Q: What does r²SCAN+rVV10 give for defect chalcopyrite ZnGa2Te4 (space group I-4)?
A: The shear modulus G is 23 GPa and the elastic modulus is 58 GPa.

Q: What does r2SCAN give for Mg8VO9 (space group I4/mmm)?
A: The shear modulus G is 132 GPa and the elastic modulus is 314 GPa.

Task: estimate the r²SCAN+D4 result for Cu2WS7 (space group P21).
Answer: shear modulus G 11 GPa and elastic modulus 27 GPa

Q: What does r2SCAN give for NiBe2 (space group I4/mmm)?
A: The shear modulus G is 126 GPa and the elastic modulus is 302 GPa.

Q: What does r²SCAN+rVV10 give for SrBi5O9 (space group P1)?
A: The shear modulus G is 23 GPa and the elastic modulus is 61 GPa.

Task: estimate the r²SCAN+U result for MnTe6O13 (space group R-3).
Answer: shear modulus G 31 GPa and elastic modulus 75 GPa

Q: What does r2SCAN give for CrIr (space group P-6m2)?
A: The shear modulus G is 135 GPa and the elastic modulus is 336 GPa.

Task: estimate the r2SCAN result for GdIBr (space group R3m).
Answer: shear modulus G 9 GPa and elastic modulus 22 GPa

Task: estimate the r²SCAN+U result for Cu2NiHfO6 (space group R3).
Answer: shear modulus G 82 GPa and elastic modulus 216 GPa

Q: What does r2SCAN give for FeCuGa (space group P63/mmc)?
A: The shear modulus G is 55 GPa and the elastic modulus is 145 GPa.

Task: estimate the r²SCAN+U result for BaMnO2 (space group P3121).
Answer: shear modulus G 32 GPa and elastic modulus 85 GPa

Q: What does r²SCAN+rVV10 give for AgAu6Zn2Al (space group P21)?
A: The shear modulus G is 23 GPa and the elastic modulus is 64 GPa.